DFT results

According to r²SCAN+rVV10, GeHf₄S₄Si₃ (#121) has a mass density of 8.298 g/cm3, an avg. NN distance rNN of 2.600 Å, a lattice parameter a of 5.013 Å, a unit-cell parameter c of 15.91 Å and an average nearest-neighbor distance at the 9-coordinate Hf site of 2.727 Å.

At the r2SCAN level, MoTi₂ (#69) shows a mass density of 6.452 g/cm3, an avg. NN distance rNN of 2.572 Å, a lattice parameter a of 3.172 Å, a cell length b of 4.820 Å, a unit-cell parameter c of 12.91 Å and an average nearest-neighbor distance at the 14-coordinate Ti site of 2.992 Å.

According to r2SCAN, Au₃CuI₄ (#215) has a mass density of 7.535 g/cm3, an avg. NN distance rNN of 2.682 Å, a lattice parameter a of 6.350 Å, a mean Cu–neighbor distance (4 nearest neighbors) of 2.613 Å and a mean Au–neighbor distance (4 nearest neighbors) of 2.798 Å.

According to r2SCAN, AgPd₂Zr (#139) has a mass density of 10.25 g/cm3, an avg. NN distance rNN of 2.853 Å, a lattice parameter a of 4.104 Å, a unit-cell parameter c of 7.927 Å and an average nearest-neighbor distance at the 12-coordinate Ag site of 2.869 Å.

At the r2SCAN level, AsGa₃PSb (#156) shows a mass density of 5.068 g/cm3, an avg. NN distance rNN of 2.449 Å, a lattice parameter a of 4.070 Å, a unit-cell parameter c of 19.95 Å and an average nearest-neighbor distance at the 4-coordinate Ga site of 2.495 Å.

At the r2SCAN level, AlCo₄Nb (#216) (+0.75% uniaxial strain along [001]) shows a mass density of 8.270 g/cm3, an avg. NN distance rNN of 2.438 Å, a min. Co–1NN distance of 2.295 Å, a d_max from Co to its first coordination shell of 2.355 Å and a ⟨ε⊥⟩ of -0.257 %.

According to r2SCAN, SnZr₂ (#140) has a mass density of 7.276 g/cm3, an avg. NN distance rNN of 2.910 Å, a lattice parameter a of 6.939 Å, a unit-cell parameter c of 5.709 Å and an average nearest-neighbor distance at the 10-coordinate Sn site of 2.974 Å.

At the r2SCAN level, Ba2Cd2P2O (I4/mmm) shows a mass density of 5.558 g/cm3, an avg. NN distance rNN of 2.600 Å, a lattice parameter a of 4.590 Å, a unit-cell parameter c of 16.38 Å and an average nearest-neighbor distance at the 2-coordinate Cd site of 2.295 Å.

At the r2SCAN level, Mo₅Si₄Ti (#123) shows a mass density of 7.401 g/cm3, an avg. NN distance rNN of 2.630 Å, a lattice parameter a of 3.217 Å, a unit-cell parameter c of 13.88 Å and an average distance from the Mo site to the atoms in its nearest-neighbour shell of 2.817 Å.

According to r2SCAN, IrO₄Rb₄ (#12) has a mass density of 5.146 g/cm3, an avg. NN distance rNN of 2.322 Å, a lattice parameter a of 9.687 Å, a cell length b of 6.519 Å, a unit-cell parameter c of 6.380 Å and a conventional unit-cell parameter β of 106.7 °.

At the r2SCAN level, HfZrO4 (Pmmn) (2 + 2 superlattice) shows a mass density of 8.249 g/cm3, an avg. NN distance rNN of 2.067 Å, a lattice parameter a of 3.589 Å, a cell length b of 3.589 Å, a unit-cell parameter c of 10.43 Å and a mean Zr–neighbor distance (4 nearest neighbors) of 2.070 Å.

According to r2SCAN, Cd₄PbSe₅ (#44) has a mass density of 5.678 g/cm3, an avg. NN distance rNN of 2.682 Å, a lattice parameter a of 4.374 Å, a cell length b of 22.68 Å, a unit-cell parameter c of 6.202 Å and a mean Se–neighbor distance (4 nearest neighbors) of 2.721 Å.

According to r2SCAN, AgV (#129) has a mass density of 8.633 g/cm3, an avg. NN distance rNN of 2.638 Å, a lattice parameter a of 2.638 Å, a unit-cell parameter c of 8.782 Å and an average nearest-neighbor distance at the 12-coordinate V site of 2.755 Å.

According to r2SCAN, CNP₂Ti₄ (#164) has a mass density of 4.689 g/cm3, an avg. NN distance rNN of 2.240 Å, a lattice parameter a of 3.174 Å, a unit-cell parameter c of 11.34 Å and an average nearest-neighbor distance at the 12-coordinate P site of 2.836 Å.

According to r²SCAN+D3(BJ), S₂Se₄TiZr₂ (#12) has a mass density of 4.800 g/cm3, an avg. NN distance rNN of 2.561 Å, a lattice parameter a of 19.09 Å, a cell length b of 3.674 Å, a unit-cell parameter c of 6.022 Å and a conventional unit-cell parameter β of 90.09 °.

At the r2SCAN level, face-centered cubic iridium (-0.8% uniaxial strain along [110]) shows a mass density of 22.57 g/cm3, an avg. NN distance rNN of 2.696 Å, a min. Ir–1NN distance of 2.696 Å, a d_max from Ir to its first coordination shell of 2.720 Å and a ⟨ε⊥⟩ of 0.184 %. In experiments on unstrained Ir (native iridium, Fm-3m), the density is 22.65 g/cm³.

According to r2SCAN, Hg4SiGe3 (R3m) has a mass density of 8.257 g/cm3, an avg. NN distance rNN of 2.526 Å, a lattice parameter a of 3.892 Å, a unit-cell parameter c of 48.21 Å and an average nearest-neighbor distance at the 4-coordinate Hg site of 2.804 Å.

According to r2SCAN, Na₂ZnCl₄ (sodium tetrachlorozincate) (#65) has a mass density of 2.540 g/cm3, an avg. NN distance rNN of 2.560 Å, a lattice parameter a of 8.058 Å, a cell length b of 11.00 Å, a unit-cell parameter c of 3.734 Å and an average nearest-neighbor distance at the 6-coordinate Zn site of 2.497 Å.

According to r2SCAN, AgCuGeS₄Zn (#82) has a mass density of 4.553 g/cm3, an avg. NN distance rNN of 2.303 Å, a lattice parameter a of 5.359 Å, a unit-cell parameter c of 11.12 Å and an average nearest-neighbor distance at the 4-coordinate Zn site of 2.367 Å.

According to r2SCAN, HgS₂Zn (#160) has a mass density of 6.057 g/cm3, an avg. NN distance rNN of 2.402 Å, a lattice parameter a of 3.972 Å, a unit-cell parameter c of 39.74 Å and an average nearest-neighbor distance at the 4-coordinate S site of 2.455 Å.

At the r2SCAN level, YNbO₄ (yttrium niobate) (#13) shows a mass density of 5.566 g/cm3, an avg. NN distance rNN of 1.969 Å, a lattice parameter a of 5.107 Å, a cell length b of 5.432 Å, a unit-cell parameter c of 5.314 Å and a conventional unit-cell parameter β of 95.65 °. When YNbO4 (C2/c) is measured, the density is 5.52 g/cm³.

According to r2SCAN, CaPdSi (P4/nmm) has a mass density of 4.727 g/cm3, an avg. NN distance rNN of 2.684 Å, a lattice parameter a of 4.295 Å, a unit-cell parameter c of 6.650 Å and an average nearest-neighbor distance at the 4-coordinate Pd site of 2.489 Å.

According to r2SCAN, BeCdHgSe3 (Cm) has a mass density of 6.306 g/cm3, an avg. NN distance rNN of 2.379 Å, a lattice parameter a of 13.61 Å, a cell length b of 4.049 Å, a unit-cell parameter c of 5.925 Å and a conventional unit-cell parameter β of 115.7 °.

According to r2SCAN, CuLi (#221) has a mass density of 4.750 g/cm3, an avg. NN distance rNN of 2.520 Å, a lattice parameter a of 2.910 Å and an average nearest-neighbor distance at the 8-coordinate Cu site of 2.520 Å.

According to r2SCAN, Cd₄S₇SeZn₄ (#156) has a mass density of 4.628 g/cm3, an avg. NN distance rNN of 2.403 Å, a lattice parameter a of 3.984 Å, a unit-cell parameter c of 26.48 Å and an average nearest-neighbor distance at the 4-coordinate Cd site of 2.533 Å.

According to r2SCAN, Zn₃N₂ (zinc nitride) (#12) has a mass density of 6.794 g/cm3, an avg. NN distance rNN of 2.032 Å, a lattice parameter a of 13.45 Å, a cell length b of 3.176 Å, a unit-cell parameter c of 7.896 Å and a conventional unit-cell parameter β of 102.9 °. In experiments on Zn3N2 (cubic D5_3 type, Ia-3), the density is 6.22 g/cm³.

At the r2SCAN level, Cu₂HfY₃ (#123) shows a mass density of 6.961 g/cm3, an avg. NN distance rNN of 3.047 Å, a lattice parameter a of 3.426 Å, a unit-cell parameter c of 11.63 Å and an average distance from the Y site to the atoms in its nearest-neighbour shell of 3.207 Å.

At the HSE06 level, SiS₂ (silicon disulfide) (#72) shows a mass density of 2.038 g/cm3, an avg. NN distance rNN of 2.120 Å, a lattice parameter a of 6.022 Å, a cell length b of 13.38 Å, a unit-cell parameter c of 11.19 Å and an average nearest-neighbor distance at the 2-coordinate S site of 2.137 Å. In the lab, SiS2 (orthorhombic, Ibam) shows a density of 2.04 g/cm³.

According to r2SCAN, spinel magnesium indium oxide has a mass density of 5.902 g/cm3, an avg. NN distance rNN of 2.074 Å, a lattice parameter a of 8.944 Å and a mean Mg–neighbor distance (4 nearest neighbors) of 2.031 Å. Experiment gives it a = 8.81 Å (spinel).

According to r2SCAN, HfZn₃ (#221) has a mass density of 9.735 g/cm3, an avg. NN distance rNN of 2.827 Å, a lattice parameter a of 3.998 Å and an average nearest-neighbor distance at the 12-coordinate Hf site of 2.827 Å.

At the PBEsol level, CsNbRb₂S₄ (#121) shows a mass density of 2.721 g/cm3, an avg. NN distance rNN of 2.659 Å, a lattice parameter a of 7.316 Å, a unit-cell parameter c of 11.97 Å and an average distance from the S site to the atoms in its nearest-neighbour shell of 2.277 Å.

At the r2SCAN level, PbSrTe₂ (#166) shows a mass density of 6.242 g/cm3, an avg. NN distance rNN of 3.308 Å, a lattice parameter a of 4.689 Å, a unit-cell parameter c of 23.05 Å and an average nearest-neighbor distance at the 6-coordinate Pb site of 3.297 Å.